Simulation summary

crystal & space group & case & theory & remark & result \\
\hline
Al$_3$As$_2$N & I$\bar{4}$m2, No. 119 & +1.5% biaxial strain parallel to (001) & r2SCAN & without LO-TO splitting & highest zone-center phonon frequency 500 cm-1 \\
HfSeTe & P-3m1 & - & BEEF-vdW & - & lowest optical phonon at the zone centre (negative if imaginary) 11.52 cm⁻¹ \\
Ga2Al3P2Sb3 & R3m & - & PBEsol & without LO-TO splitting & highest zone-center phonon frequency 374 cm-1 \\
Cd4STe3 & R3m & - & B1WC & - & theoretical smallest direct gap 1.015 eV \\
MgMnPt4Au2N2 & I4/mmm & - & r2SCAN & not the ground state & formation energy -0.05 eV/atom \\
WNbS2Se2 & P-6m2, hexagonal & constrained to the WVS2Se2 lattice & MS-PBEl & - & density of states within about 0.2 eV of the Fermi level 0.497 states/eV per atom \\
AgTiZr & I4mm, No. 107 & uniaxial strain ε = +2% along [100] & r2SCAN & - & volume 19.3 Å³/atom \\
AgCo$_7$ & Fm$\bar{3}$m, No. 225 & same cell size and shape as Co$_7$Cu & LDA (VWN) & - & density of states within about 0.2 eV of the Fermi level 1.210 states/eV per atom; spin polarisation near the Fermi level -72.98 %; largest spin moment on one atom 1.620 μB \\
CoPdAgIn & Pmmm & - & HSE06 & without LO-TO splitting & highest zone-center phonon frequency 188 cm-1 \\
Ga$_2$ScSr & Amm2, No. 38 & - & PBEsol & - & density 4.691 g/cm³; mean distance to the nearest neighbour 2.809 Å; mean distance from the Sc site to its 6 nearest neighbours 2.874 Å \\
Ge$_2$La$_2$Sc & Immm, No. 71 & - & PBEsol & - & formation energy -0.79 eV/atom \\
AlPd$_2$Rh & P4/mmm, No. 123 & - & r2SCAN & without LO-TO splitting & highest zone-center phonon frequency 250 cm-1 \\